DFT results

PBEsol run on tetragonal TaSi5Ge6 (P-4m2), under 2 GPa finished: unit cell dimension a = 3.873 Å, cell parameter along the c axis = 17.04 Å, volumetric mass density = 4.918 g/cc, mean nearest-neighbor separation = 2.390 Å, minimum distance from Ge to its nearest neighbors = 2.375 Å, longest Ge–neighbour distance in the first coordination sphere = 2.522 Å